Calculated properties

Compound & Case & Method & Remark & Result \\
\hline
reaction Co(acac)3* → Co(CH3C(O)CHC(CH2)O)(acac)2* + H* on Si-terminated CoSi2(111) precovered with 2.0 acac per nm² & 1.49 nm² cell, acac: acetylacetonate & harmonic transition-state theory on optB88-vdW//rev-vdW-DF2 & the same calculation in rev-vdW-DF2 missed its lab check on clean surfaces' barriers; may be too fast, as any rise to the separated fragments isn't counted & log10 k$_{fwd}$ (s⁻¹) at 200 °C -0.7; log10 k$_{fwd}$ (s⁻¹) at 300 °C 1.5; log10 k$_{fwd}$ (s⁻¹) at 400 °C 3.0; log10 γ (reaction probability per gas-phase collision with the surface, no blocking by the layer, 300 °C) -6.7 \\
surface reaction Hf(CH$_3$O)(CH$_3$)_ads → Hf(CH$_3$O)_ads + CH$_3$_ads at the Hf/N-terminated (100) surface of HfN & - & harmonic transition-state theory on rev-vdW-DF2 & this method missed its lab check on barriers & log10 k$_{fwd}$ (s⁻¹) at 200 °C -2.9; log10 k$_{fwd}$ (s⁻¹) at 300 °C -0.1; log10 k$_{fwd}$ (s⁻¹) at 400 °C 1.8; log10(k$_{rev}$/s⁻¹) at 300 °C, per site at unit coverages 8.1 \\
RhCl(CO)$_2$* + H* → Rh(CO)$_2$* + HCl* over Rh(211) at an H precoverage of 11.2 per nm² & simulation cell of 1.07 nm² in the surface plane & harmonic transition-state theory on RPBE//rev-vdW-DF2 & the barrier may be too low, as DFT didn't follow the whole path; DFT didn't follow the whole path; may be too fast, as any rise to the separated fragments isn't counted & log10 of the forward rate coefficient in s⁻¹ per surface site at 200 °C, for unit coverages of the reactants 5.0; log10 of the forward rate coefficient in s⁻¹ per surface site at 300 °C, for unit coverages of the reactants 6.7; log10 of the forward rate coefficient in s⁻¹ per surface site at 400 °C, for unit coverages of the reactants 8.0 \\
reaction Ni(Me-amd)2* → Ni(Me-amd)* + Me-amd* on Al/Ni-terminated NiAl(110) precovered with 12.2 Al per nm² & 1.64 nm² cell, Me-amd: N,N'-dimethylacetamidinate & harmonic transition-state theory on RPBE//rev-vdW-DF2 & the surface itself rearranges; an adsorbed state may be short-lived; the barrier may be far too high, as the top wasn't joined to the reactant; no saddle, as the path falls straight to the products; may be too fast, as any rise to the separated fragments isn't counted; further bonds break past the saddle & log10 k$_{fwd}$ (s⁻¹) at 200 °C -2.0; log10 k$_{fwd}$ (s⁻¹) at 300 °C 0.2; log10 k$_{fwd}$ (s⁻¹) at 400 °C 1.7 \\
reaction AlH3(N(CH3)3)* → AlH3* + N(CH3)3* on Al-terminated Al3Ti(110) precovered with 3.6 N(CH3)2 per nm² & simulation cell of 1.4 nm² in the surface plane & harmonic transition-state theory on r2SCAN+rVV10//rev-vdW-DF2 & the same calculation in rev-vdW-DF2 missed its lab check on clean surfaces' barriers; an adsorbed state may be short-lived; it may split as it lands; getting through the layer probably has a higher barrier; no saddle, as the path falls straight to the products; may be too fast, as any rise to the separated fragments isn't counted & log10 k$_{fwd}$ (s⁻¹) at 200 °C 13.0; log10 k$_{fwd}$ (s⁻¹) at 300 °C 12.9; log10 k$_{fwd}$ (s⁻¹) at 400 °C 12.6 \\
Hf(CH$_3$O) + H → Hf + CH$_3$OH, all adsorbed, on Si-terminated HfSi(210) (axes b < c < a) & - & harmonic transition-state theory on r2SCAN+rVV10//rev-vdW-DF2 & the same calculation in rev-vdW-DF2 missed its lab check on barriers; the saddle is only one stage's, and another may be higher; the barrier may be too low, as DFT didn't follow the whole path; DFT didn't follow the whole path & log10 of the forward rate coefficient in s⁻¹ per surface site at 200 °C, for unit coverages of the reactants -14.2; log10 of the forward rate coefficient in s⁻¹ per surface site at 300 °C, for unit coverages of the reactants -9.4; log10 of the forward rate coefficient in s⁻¹ per surface site at 400 °C, for unit coverages of the reactants -5.9; log10(k$_{rev}$/s⁻¹) at 300 °C, per site at unit coverages 6.2 \\
reaction Ru(dmbd)(CO)3* → Ru(CH3C(CH)C(CH2)CH3)(CO)3* + H* on Ru(10-15) precovered with 1.2 dmbd per nm² & 1.69 nm² cell, dmbd: 2,3-dimethylbutadiene & harmonic transition-state theory on RPBE//rev-vdW-DF2 & an adsorbed state may be short-lived; may be too fast, as any rise to the separated fragments isn't counted & log10 k$_{fwd}$ (s⁻¹) at 200 °C 3.2; log10 k$_{fwd}$ (s⁻¹) at 300 °C 4.6; log10 k$_{fwd}$ (s⁻¹) at 400 °C 5.6 \\
reaction Ru(tmm)* → Ru(CH2C(CH)CH2)* + H* on Al/Ru-terminated RuAl(110) & tmm: trimethylenemethane & harmonic transition-state theory on optB88-vdW//rev-vdW-DF2 & the same calculation in rev-vdW-DF2 missed its lab check on barriers & log10 k$_{fwd}$ (s⁻¹) at 200 °C 10.6; log10 k$_{fwd}$ (s⁻¹) at 300 °C 11.1; log10 k$_{fwd}$ (s⁻¹) at 400 °C 11.4; log10(k$_{rev}$/s⁻¹) at 300 °C, per site at unit coverages 9.0 \\